Task: estimate the ωB97X-D3(BJ) result for gaseous GeH3OCH2CH3.
Answer: molecular dipole moment 1.14 D

Q: What does RPBE on r2SCAN geometries give for a substitutional Mn atom in rhenium (P63/mmc)?
A: The Mn site moment, m(Mn) is 1.95 Bohr magnetons.